First-principles data

the RPA on two polymorphs (on r2SCAN's orbitals) run on ScF3 (space group #62) finished: E_RPA − E_RPA(other polymorph) = 29 meV/atom
the RPA on two polymorphs (on r2SCAN's orbitals) run on Ni2BaGe2 (space group #139) finished: E_RPA − E_RPA(other polymorph) = 31 meV/atom
the RPA on two polymorphs (on r2SCAN's orbitals) run on HfRaN2 (space group #33) finished: E_RPA − E_RPA(other polymorph) = 55 meV/atom
the RPA on two polymorphs (on r2SCAN's orbitals) run on VN (space group P63/mmc) finished: E_RPA − E_RPA(other polymorph) = 91 meV/atom
the RPA on two polymorphs (on r2SCAN's orbitals) run on Sc2CaO4 (space group #227) finished: E_RPA − E_RPA(other polymorph) = 31 meV/atom